PBEsol on r2SCAN geometries run on amorphous HfO2 between W(110) electrodes, model's 5 O atoms bonded to two Hf in the amorphous HfO2 in a stack (remark: atoms' shifts narrowly missed their lab check; one small model of the interface; the stack has a lower, rebuilt form; the shift's zero is unsure by a few tenths of an eV) finished: mean initial-state O 1s binding-energy shift (relative to the mean line 3 to 5.5 Å from the metal in the amorphous HfO2) = -0.43 eV, lowest initial-state O 1s binding-energy shift (relative to the mean line 3 to 5.5 Å from the metal in the amorphous HfO2) = -0.67 eV, highest initial-state O 1s binding-energy shift (relative to the mean line 3 to 5.5 Å from the metal in the amorphous HfO2) = -0.20 eV
transition-state theory with Eckart tunneling on ωB97M-V//ωB97X-D3(BJ) run on the gas-phase protolysis MoOCl3 + HI → MoOCl2I + HCl (remark: this method missed its lab check on rates) finished: log10 of the rate constant in cm³ molecule⁻¹ s⁻¹ (100 °C, high-pressure limit) = -14.2, log10 of the rate constant in cm³ molecule⁻¹ s⁻¹ (200 °C, high-pressure limit) = -14.1, log10 of the rate constant in cm³ molecule⁻¹ s⁻¹ (300 °C, high-pressure limit) = -14.0, log10 of the rate constant in cm³ molecule⁻¹ s⁻¹ (400 °C, high-pressure limit) = -13.8
LAK on r2SCAN geometries run on bulk GaN (P63mc) in which beryllium occupies 2.78% of the gallium positions (impurity density 1.2×10²¹ cm⁻³), regularly spaced neutral dopants, constrained to the pristine r2SCAN cell, no SO coupling (remark: not checked against measurements) finished: number of free holes per dopant = 1
r2SCAN+rVV10 run on polar orthorhombic (Pca21) Hf0.5Zr0.5O2 with Mg on 3.12% of the cation sites and compensating vacancies on 1.56% of the O sites, (001) film at +3% biaxial strain, one quasi-random Zr16Hf15MgO63 cell finished: volume per cation site = 34.99 Å³, mean polar displacement of the anions from their fluorite sites = 0.229 Å, mean in-plane stress (positive if tensile) = 10.9 GPa
r2SCAN+rVV10 run on rearranged form of amorphous SiO2 with free OH, after adsorbing 2.8 HCl per nm², reaction HCl(g) → HCl(surface, split or whole), 1.45 nm² cell (remark: not checked against measurements; a rebuilt layer, which a real surface needn't reach; its edge-sharing tetrahedra may be unusually reactive; one patch of a glass that a learned potential made) finished: mean reaction energy (from zero up to this coverage) = -1.07 eV, mean reaction energy (from 1.4 per nm² up to this coverage) = -0.72 eV
HSE06 hybrid DFT run on N on O's site with added F near the interface of amorphous Al2O3 on amorphous InGaZnO4, 6.5 Å into the amorphous InGaZnO4 from interface 1 (remark: one site in one model; a metastable level; the glass itself may hold the carrier; this method missed its lab check) finished: transition level above valence band of amorphous InGaZnO4 (-1/-2) = 1.84 eV
rev-vdW-DF2 run on SiH3OC(CH3)(CHC(CH3)(O)) surface species on Ni(111) (remark: this method missed its lab check on binding energies; a lower, chelated state may have been missed; some starts fell apart, so it may be short-lived) finished: harmonic free energy of adsorption at 10 Pa (200 °C) = 0.50 eV, harmonic free energy of adsorption at 10 Pa (300 °C) = 0.77 eV, harmonic free energy of adsorption at 10 Pa (400 °C) = 1.03 eV
optB88-vdW//r2SCAN+rVV10 run on bare TiSi2 (C54) (001), reaction HfCl4 → HfCl3* + Cl* at a full inhibitor layer of acetylacetone (enol) (bound by Hacac → C5H7O2* + H*; 2.6 per nm²), slab cell with a surface area of 1.57 nm² (remark: not checked against measurements; other bonds change too; the inhibitors move aside, over an unknown barrier; the slab has a lower form) finished: reaction energy (from the separated reactants to the adsorbed products) = 0.22 eV
PBE0-D3(BJ)//ωB97X-D3(BJ) run on gas-phase dissociative ionization e⁻ + Pt(CO)2(NCMe) → Pt(CO)2⁺ + MeCN + 2 e⁻, NCMe: acetonitrile (remark: not checked against measurements) finished: thermochemical threshold energy at 0 K = 9.46 eV
r2SCAN meta-GGA run on CaF2 in Fm-3m, cubic, F vacancy (VF), lowest-energy configuration for each charge state (remark: not checked against measurements) finished: relaxation volume (charge -1, Fermi level at the valence band top) = 8.7 Å³, relaxation volume (charge -1, Fermi level at the conduction band bottom) = -2.1 Å³, slope of the formation energy with tensile biaxial strain in the (001) plane (charge -1, Fermi level at the valence band top) = -70 meV/%, slope of the formation energy with tensile strain under uniaxial stress along [110] (charge -1, Fermi level at the valence band top) = -18 meV/%
ωB97X-D3(BJ) run on gaseous Pt(CH2CHCH2)(NH2NH) finished: dipole moment = 2.65 D
r2SCAN meta-GGA run on H interstitial at Si3N4/polar Al0.25Ga0.75N interfaces, 1.7 Å into the amorphous Si3N4 from interface 1, the metal face, (0001), of Al0.25Ga0.75N against Si3N4, bonded to 1 N at charge +1, bonded to 1 Ga at charge -1 (remark: one site in one model; one charge is only metastable; the defect moves or rebonds away from this site; the H stays a proton, with its electrons on the stack's own atoms; the same calculation in HSE06 missed its lab check) finished: transition level above valence band of Al0.25Ga0.75N (+1/0) = 2.91 eV
B2GP-PLYP-D3(BJ)//ωB97X-D3(BJ) run on gas-phase dissociative electron attachment e⁻ + AlMeF2 → AlMeF + F⁻ (remark: not checked against measurements) finished: thermochemical threshold energy at 0 K = 3.42 eV
PBE0-D3(BJ) on r2SCAN+rVV10 geometries run on Al2O3 (amorphous), one Ne atom, site of lowest insertion energy in one supercell, nearest atom of the unperturbed glass 2.58 Å from its center, tightest contact Ne–O 2.65 Å (remark: not checked against measurements; a learned potential made the glass) finished: solution energy (from the free gas, negative if bound) = 0.15 eV
PBE0-D3(BJ)//ωB97X-D3(BJ) run on the gas-phase ion-pair formation e⁻ + C6F6 → C6F5⁺ + F⁻ + e⁻, parent molecule: hexafluorobenzene (remark: not checked against measurements; a ground state's spin is unsure) finished: thermochemical threshold energy at 0 K = 11.45 eV
HSE06 on r2SCAN geometries run on amorphous InGaZnO_x (In/Ga/Zn molar ratio 3/2/1), O atom (bonded to 3 In; 3.89 Å from the defect) at interstitial H (charge +1; as a hydroxyl; nearest metals In at 2.4 Å, In at 2.6 Å, Ga at 2.6 Å, Ga at 2.6 Å and Zn at 2.7 Å) (remark: such values missed their lab check; a learned potential made the glass) finished: quadrupole coupling C_Q of ¹⁷O = 4.98 MHz
r2SCAN+rVV10//rev-vdW-DF2 run on Al(CH3)3 adsorbed on Al-terminated Al3Ta(110) (remark: the same calculation in rev-vdW-DF2 missed its lab check; some starts fell apart, so it may be short-lived) finished: adsorption energy (negative if bound) = -1.39 eV, formation energy (against Al(s), CH4(g) and H2(g)) = 0.79 eV
r2SCAN+rVV10 run on Cu2O(100) with 5.6×10¹⁴ cm⁻² bridging OH (copper native oxide model), reaction HfCl4 → HfCl3* + Cl* at a full inhibitor layer of acetylacetone (enol) (bound by Hacac + OH* → C5H7O2* + H2O; 2.8 per nm²), slab cell with a surface area of 1.43 nm² (remark: not checked against measurements; from a constrained structure, not a true saddle; the top may be a constrained point on the way into the layer) finished: transition-state energy (relative to the separated reactants) = -0.01 eV, shift of the transition-state energy by the inhibitor (inhibited less uninhibited surface, each at its best site) = 1.22 eV
CCSD(T)//ωB97X-D3(BJ) run on the gas-phase dissociative electron attachment e⁻ + CHBr2 → CBr2⁻ + H (remark: not checked against measurements) finished: thermochemical threshold energy at 0 K = 1.75 eV
r2SCAN+rVV10//rev-vdW-DF2 run on the reaction Ti(NH2)Cl4* → Ti(NH2)Cl3* + Cl* on N/Ti-terminated TiN(100) (remark: this method puts whole depositions too far uphill) finished: reaction energy (each species adsorbed separately) = -0.79 eV
RPBE//rev-vdW-DF2 run on CCHCC adsorbed on the Rh(211) surface (remark: the same calculation in rev-vdW-DF2 missed its lab check) finished: formation energy (against CH4(g) and H2(g)) = 6.43 eV
B3LYP-D4/C-PCM run on fifth intermediate in the aqueous cleavage of the Si-N bond of Si(NH2)3-N(SiH3)2 (a cluster model of silicon nitride) by H2SO4, 3 further explicit waters, etchant at 1 mol/L, its parts already together, associative path; at this point: adduct finished: Si-N distance (bond to the leaving group) = 2.023 Å
r2SCAN meta-GGA run on amorphous InGaZnO_x (In/Ga/Zn molar ratio 4/2/3), O atom (bonded to 2 In, 1 Ga and 1 Zn; to 2 In and 1 Zn without the defect; 2.56 Å from the defect) at an O vacancy holding one H (charge -1; as H on metal; the missing O was bonded to 2 In and 1 Ga; nearest metals Ga at 1.7 Å, In at 2.1 Å, Zn at 2.7 Å, In at 3.4 Å and Zn at 3.5 Å) (remark: such values missed their lab check; a learned potential made the glass; it may ionize in a larger cell; metals trap two of the electrons, and in HSE06 such forms are almost never as stable as charge +1; includes a lasting rearrangement of the glass) finished: quadrupole coupling C_Q of ¹⁷O = -2.94 MHz, field-gradient asymmetry η = 0.85
LAK run on AlLi2Rh in F-43m, cubic (remark: not checked against measurements) finished: ballistic conductance per area (across the (001) plane) = 0.814 ×10¹⁵ S/m², ballistic conductance per area (across the (110) plane) = 0.769 ×10¹⁵ S/m², ballistic conductance per area (across the (111) plane) = 0.776 ×10¹⁵ S/m², ballistic conductance per area (mean over all planes) = 0.790 ×10¹⁵ S/m²